Crystal; System; Functional; Remark; Mean initial-state O 1s core-level shift (CLS) in binding energy vs. the same atoms without the defect [eV]
underdense amorphous InGaZnO4 of density 5.53 g/cm³; "13 non-hydroxyl O atoms (those within 4 Å of the defect) at interstitial H (charge +1; as a hydroxyl; nearest metals In at 2.6 Å, In at 2.6 Å, Zn at 2.8 Å, Ga at 3.0 Å and Ga at 3.0 Å)"; DFT-r2SCAN; "not checked against measurements; a learned potential made the glass; without the cell's charged background, about 0.2 eV higher per unit of positive charge"; 0.14